Al$_{2}$Ga$_{4}$As$_{5}$N in #6, point defect Vac$_{As}^{×}$ (site 2 of 5), pure-element reservoirs, 24-atom supercell by PET-OMat-S (machine-learned potential) => formation energy 2.63 eV
HfZrSe4 in R-3m, neutral Se vacancy (next to 3 Hf, 3 Se and 1 Zr), 24-atom cell, from the pure elements by PET-OMat-S (machine-learned potential) => formation energy -0.04 eV
ordered W$_{0.5}$Mo$_{0.5}$S$_{0.5}$Se$_{1.5}$ in #156, point defect S$_{W}^{×}$, pure-element reservoirs, 24-atom supercell by DFT (LDA) (remark: doubtful: it includes the strain energy of another functional's geometry) => formation energy 4.10 eV
ordered In$_{0.5}$Ga$_{1.5}$O$_{3}$ in #8, point defect Vac$_{O}^{×}$ (site 4 of 6), pure-element reservoirs, 30-atom supercell by SevenNet-l3i5 (machine-learned potential) => formation energy 4.08 eV
ordered Hf$_{0.2}$Ti$_{0.8}$N in #166, point defect Vac$_{Hf}^{×}$, pure-element reservoirs, 40-atom supercell by DFT-PBEsol => formation energy 2.61 eV
ordered In$_{0.25}$Ga$_{0.75}$Te$_{0.25}$Se$_{0.75}$ in #156, point defect Ga$_{In}^{×}$, biaxial ε$_{∥}$ = -0.75%, (0001) plane in the ordered lattice's basis, cell size 32 atoms, μ$_{i}$ at pure-element values by DFT (LDA) (remark: doubtful: it includes the strain energy of another functional's geometry) => formation energy -0.15 eV
MgCu2-type Al$_{2}$Sr, point defect Vac$_{Sr}^{×}$, in the strontium-rich limit, using a cell of 48 atoms by vdW-DF-cx (remark: doubtful: it includes the strain energy of another functional's geometry) => formation energy 2.25 eV
alpha-Li$_{3}$N, point defect H$_{i}^{×}$, 32-atom supercell at +1% equibiaxial strain parallel to (0001), Li-rich growth conditions by DFT-PBE => formation energy 0.37 eV
NiRuGeSi in #4, point defect Si$_{Ru}^{×}$, pure-element reservoirs, 32-atom supercell by r²SCAN+rVV10 => formation energy 3.63 eV
Si$_{4}$CGe$_{3}$ in #160, point defect Vac$_{Ge}^{×}$ (site 2 of 3), pure-element reservoirs, 32-atom supercell by DFT-PBEsol => formation energy 2.56 eV
MoSiC$_{2}$ in #160, point defect Vac$_{C}^{×}$ (4-fold site), pure-element reservoirs, 28-atom supercell by DFT-PBEsol (remark: doubtful: it includes the strain energy of another functional's geometry) => formation energy 0.21 eV
W$_{2}$GaCuO$_{8}$ in #3, point defect Cu$_{W}^{×}$ (6-fold site), pure-element reservoirs, 24-atom supercell by DFT-PBEsol (remark: doubtful) => formation energy 7.98 eV